[HSE06 on r²SCAN geometries] phosphorus-doped SnO2 (space group P42/mnm) with 6.25% of the tin substituted (1.7×10²¹ dopant atoms/cm³), periodic dopants in charge state q = 0, undoped lattice parameters from r2SCAN, w/o SOC (remark: this method missed its lab check): rise of the absorption edge (undoped host with as many electrons in rigid bands) = 1.856 eV, optical effective mass (undoped host with as many electrons in rigid bands) = 0.430 m_e, unscreened plasma energy (undoped host with as many electrons in rigid bands) = 2.35 eV
[optB88-vdW//rev-vdW-DF2] the reaction Mo(NH)Cl4* → Mo(HCl)NCl3* on Mo/N-terminated β-Mo2N(001) (remark: this method puts whole depositions too far uphill): reaction energy (each species adsorbed separately) = 1.57 eV
[rev-vdW-DF2] B in place of one Mo atom 2.4 Å below the Si-terminated hexagonal MoSi2(10-11) surface, B relaxes off the site (remark: metastable, as the impurity lies lower away from the site): height of B above the clean surface's top atoms = -2.64 Å, displacement of B from the lattice site = 0.84 Å, distance from B to the nearest Si = 2.08 Å, Bader charge of B = -1.01 e, largest displacement of a host atom = 1.11 Å
[ωB97M-V//ωB97X-D3(BJ)] gas-phase ion-pair formation e⁻ + SiCl2(NHMe2) → SiCl(NHMe2)⁺ + Cl⁻ + e⁻ (remark: not checked against measurements): thermochemical threshold energy at 0 K = 6.74 eV
[PBE0-D3(BJ)//ωB97X-D3(BJ)] gas-phase DEA reaction VBr3 + e⁻ → VBr2 + Br⁻ (remark: not checked against measurements): thermochemical threshold energy at 0 K = -0.40 eV
[DFT-r2SCAN] oxygen vacancy (V_O) in amorphous indium zinc oxide with In:Zn = 1:1, Fermi level at the conduction band edge, relative to ½O2 (remark: a learned potential made the glass; not checked against measurements): standard deviation over samples of the formation energy at the most stable site (charge +2) = 0.15 eV, standard deviation over samples of the formation energy at the most stable site (charge 0) = 0.18 eV
[r²SCAN ΔSCF] low-density a-InGaZnO4 (ρ = 4.75 g/cm³), In atom (neighbours O at 2.02, 2.12 and 2.14 Å; H at 1.75 Å; nearest metal Zn at 2.97 Å; 1.75 Å from the defect) at an O vacancy holding one H (charge +1; as H on metal; the missing O was bonded to 2 In and 1 Zn; nearest metals In at 2.1 Å, Zn at 2.5 Å, In at 2.6 Å, Zn at 2.9 Å and Zn at 3.7 Å) (remark: not checked against measurements; a learned potential made the glass; without the cell's charged background, about 0.2 eV higher per unit of positive charge): core-level In 3d binding-energy shift (relative to its element's mean in the defect-free film) = 0.51 eV
[DD-PBE0 on HSE06 geometries] 4H-SiC (P63mc), Cu on Si's site, 4H polytype, charge +1, spin 1, on the hexagonal site of Si, about C1 symmetry, nucleus: C with 4 Si at 1.88 to 1.89 Å, 2.98 Å from the atom with the most spin: isotropic ¹³C hyperfine coupling a = 5.06 MHz, axial ¹³C hyperfine coupling b (A∥ = a + 2b) = 2.37 MHz, net spin on the atom (in its Voronoi cell) = 0.041 electrons
[DD-RSH-CAM] B-tantala, Ru in an interstitial position: distance from the Ru atom to its nearest neighbour, O (charge 0) = 2.00 Å
[ωB97M-V//ωB97X-D3(BJ)] gas-phase dissociative ionization e⁻ + CH2tBu → Me2C=CH2⁺ + CH3 + 2 e⁻, parent molecule: neopentyl radical (remark: not checked against measurements): thermochemical threshold energy at 0 K = 9.75 eV
[PBE0-D3(BJ)/SMD//B3LYP-D4] the aqueous cleavage of the Si-O bond of Si(OH)2-O in the ring Si(OH)2O(SiH2O)4 (a cluster model of SiO2) by water, 3 further explicit waters, in pure water, an alternative to the lowest path found, associative path (remark: this method missed its lab check): Gibbs energy barrier at 25 °C (largest rise from the reactants or any minimum reached first) = 77.6 kJ/mol
[transition-state theory on r²SCAN+rVV10] amorphous SiO2 with 4.1 OH/nm², reaction [C2F3O2]* + Ru(tmm)(CO)3 → [C2F3O2]Ru(tmm)(CO)2* + CO (Ru(tmm)(CO)3 = tricarbonyl(trimethylenemethane)ruthenium) at a full inhibitor layer of CF3COOH (bound by CF3COOH + OH* → C2O2F3* + H2O; 3.4 per nm²), 10 Pa gas pressure, 1.45 nm² cell (remark: not checked against measurements; one patch of a glass that a learned potential made; the slab has a lower form; with estimated vibrations): Arrhenius activation energy of desorption of the gaseous product (250 °C) = 0.31 eV, log10 of the prefactor of desorption of the gaseous product in s⁻¹ (250 °C) = 15.1, log10 of the rate constant of desorption of the gaseous product in s⁻¹ (250 °C) = 12.1
[PBE0-D3(BJ)//ωB97X-D3(BJ)] gas-phase reaction Hf(CH3O)3Cp + HOSiH2OSiH2OH → Hf(OSiH2OSiH2OH)(CH3O)2Cp + CH3OH, second reactant: a molecular model of a pair of neighbouring silanols; surface modeled: silica (remark: not checked against measurements; the saddle lies below the separated products; a proton relay through the neighboring OH wasn't searched, and can be far lower): activation enthalpy at 298 K (from separated reactants, singlet path) = -59.1 kJ/mol
[ωB97M-V//ωB97X-D3(BJ)] the gas-phase dissociation InH2F⁻ → InHF + H⁻ (remark: not checked against measurements): dissociation energy at 0 K = 3.05 eV
[PBEsol + Boltzmann transport] IrO2 (P42/mnm) (remark: the same calculation in r2SCAN missed its lab check): phonon-limited resistivity at 295 K (along a) = 6.75 μΩ cm, phonon-limited resistivity at 295 K (along c) = 10.8 μΩ cm, phonon-limited resistivity at 295 K (averaged over directions) = 7.71 μΩ cm
[r²SCAN on HSE06 geometries] θ-aluminum oxide, missing Al atom, charge +2, spin 3/2, on the Al site with 4 O at a mean 1.77 Å, about C1 symmetry, nucleus: O with 1 O at 1.32 Å and 2 Al at 1.92 to 2.10 Å, 5.35 Å from the atom with the most spin (remark: a lower, rearranged state exists; the state is in doubt; the ground state is unsure; in a test radical the isotropic part was over 25% off the all-electron value): isotropic ¹⁷O hyperfine coupling a = -15.0 MHz, axial ¹⁷O hyperfine coupling b (A∥ = a + 2b) = -18.6 MHz
[LAK on r²SCAN geometries] am-Ga2O3, Ga atom (bonded to 4 O; 3.45 Å from the defect) at interstitial H (charge -1; as H on metal; nearest metals Ga at 1.5 Å, Ga at 2.9 Å, Ga at 2.9 Å, Ga at 3.0 Å and Ga at 3.0 Å) (remark: such values missed their lab check; a learned potential made the glass; usually not the lowest form at this charge; includes a lasting rearrangement of the glass): quadrupole coupling C_Q of ⁷¹Ga = -20.6 MHz
[PBEsol ΔSCF on r²SCAN+rVV10 geometries] (OH + H)/Si(100)-(2×1) (one pair per dimer, all OH on one side of the row), C atom (in a molecule with no bond to the surface; bonded to 3 H and C) of intact adsorbed EtOH, surface concentration Γ = 0.85 nm⁻² (remark: not checked against measurements): core-level C 1s binding-energy shift (relative to C bonded to 3 H and C in gaseous EtOH) = -1.28 eV
[harmonic transition-state theory on r²SCAN+rVV10//rev-vdW-DF2] Ru(PF3)2(ads) → Ru(PF3)(ads) + PF3(ads) on Ru(0001) (remark: the same calculation in rev-vdW-DF2 missed its lab check on barriers; a bond is so stretched that an adsorbate may be little more than its pieces; a ligand is bound by another atom than usual; an earlier saddle may be higher): log10 of the backward rate constant in s⁻¹ (300 °C, per site at unit coverages) = 3.1
[RPBE//rev-vdW-DF2] C2H5* dissociation into CH3* and CH2* on the N/Ti-terminated TiN(100) surface (remark: not checked against measurements): reaction energy (each species adsorbed separately) = 1.44 eV
[r²SCAN-D4//ωB97X-D3(BJ)] gaseous RuCl2(OH)⁻, quintet, anion of: dichloro(hydroxo)ruthenium (remark: the singlet is spin-contaminated, so the true gap may differ much): electronic energy of the singlet relative to the quintet = 0.59 eV
[PBEsol (partly with r²SCAN force constants) + T-matrix and Boltzmann transport] 3C-gallium(III) phosphide, substitutional H on the P site, neutral, off-site H, vacancy–interstitial-like, defect concentration 1×10²⁰ cm⁻³ (remark: the same calculation in r2SCAN missed its lab check): lattice thermal conductivity at 300 K (free paths limited by boundaries to 20 nm) = 5.40 W/(m K), lattice thermal conductivity at 300 K (free paths limited by boundaries to 100 nm) = 9.81 W/(m K), lattice thermal conductivity at 300 K (free paths limited by boundaries to 1000 nm) = 17.1 W/(m K)
[PBE0-D3(BJ)//ωB97X-D3(BJ)] gas-phase dissociative electron attachment e⁻ + Mo(MeCp)(CO) → Mo(CO) + MeCp⁻ (remark: not checked against measurements; a ground state's spin is unsure): thermochemical threshold energy at 0 K = 2.39 eV
[HSE06 (relaxed in HSE06)] amorphous indium gallium oxide (1:1 In:Ga) with one O replaced by N, O site, pre-defect bonds 1.84/1.85 Å to Ga and 2.18 Å to In, E_F = E_C, vs. ½N2 and ½O2 (remark: a learned potential made the glass; not checked against measurements, and a related check on crystals missed; one site in one model): formation energy (charge +1) = 6.27 eV, formation energy (charge 0) = 4.69 eV, formation energy (charge -1) = 3.58 eV